Relaxed structures from a DFT study of the gas-phase ligand exchange W(CH3)F5 + Al(CH3)3 → W(CH3)2F4 + Al(CH3)2F

They can include metastable forms and fragments. Learned potentials proposed many of the starting structures.

The products' complex (1 Al, 4 C, 5 F, 12 H and 1 W atoms, singlet), relaxed in ωB97X-D3(BJ):
23
pbc="F F F"
W -0.982 0.152 -1.03
C -2.815 0.633 -0.103
H -3.286 1.442 -0.68
H -3.444 -0.27 -0.155
H -2.646 0.936 0.935
F -2.208 -0.069 -2.407
F -0.636 -0.466 0.988
F 1.098 -0.122 -0.614
F -0.779 -1.675 -1.204
F -0.538 1.771 -0.199
Al 1.172 -0.622 1.135
C 1.877 0.833 2.21
H 2.969 0.933 2.092
H 1.688 0.672 3.285
H 1.423 1.799 1.934
C -0.073 1.181 -2.632
H -0.78 1.943 -2.992
H 0.866 1.639 -2.304
H 0.104 0.438 -3.426
C 1.667 -2.494 1.268
H 1.117 -3.115 0.542
H 1.461 -2.897 2.274
H 2.745 -2.643 1.082

An intermediate (1 Al, 4 C, 5 F, 12 H and 1 W atoms, singlet), relaxed in ωB97X-D3(BJ):
23
pbc="F F F"
W 1.654 -0.743 -0.321
C 1.433 -1.22 -2.377
H 2.456 -1.15 -2.78
H 1.091 -2.264 -2.439
H 0.755 -0.541 -2.902
F 0.689 -2.129 0.464
F -0.475 -0.447 -0.917
F 1.615 0.983 -1.057
F 3.183 -0.004 0.435
F 2.878 -2.15 -0.478
Al -1.292 0.476 0.309
C -1.332 2.382 -0.025
H -0.406 2.732 -0.509
H -2.175 2.648 -0.685
H -1.467 2.953 0.909
C 0.746 0.274 1.447
H 1.458 -0.134 2.181
H -0.207 -0.043 1.926
H 0.864 1.367 1.459
C -2.648 -0.583 1.206
H -2.949 -0.146 2.173
H -3.562 -0.646 0.59
H -2.309 -1.616 1.39

The reactants' complex (1 Al, 4 C, 5 F, 12 H and 1 W atoms, singlet), relaxed in ωB97X-D3(BJ):
23
pbc="F F F"
W 0.393 0.157 -2.011
C 1.708 -0.894 -3.26
H 1.108 -1.545 -3.916
H 2.266 -0.159 -3.862
H 2.41 -1.504 -2.677
F 0.482 1.734 -2.942
F 0.118 -1.495 -1.259
F -0.461 0.785 -0.393
F 1.93 0.672 -1.152
F -1.099 -0.137 -3.034
Al -0.663 0.249 1.65
C 1.155 -0.474 1.863
H 1.305 -0.814 2.904
H 1.939 0.277 1.665
H 1.355 -1.349 1.221
C -2.149 -1.009 1.385
H -3.026 -0.529 0.916
H -1.868 -1.876 0.762
H -2.496 -1.414 2.353
C -1.042 2.05 2.331
H -1.181 2.035 3.427
H -1.964 2.479 1.902
H -0.22 2.759 2.129
